r2SCAN+rVV10 run on clean (001)-oriented monoclinic HfO2 surface, surface Hf atom (bonded to 6 O, and to O of the adsorbate; 1.1 Å below the adsorbate-free surface's top heavy atom) beside intact adsorbed MeOH, θ = 0.95 nm⁻² (remark: the surface is metastable, as it has a lower form; at best metastable, as a reacted form is lower) finished: smallest bond length d(Hf–O) = 1.98 Å, distance from Hf to its farthest bonded O neighbor = 2.64 Å, interatomic distance of the Hf-O bond (substrate to adsorbate) = 2.46 Å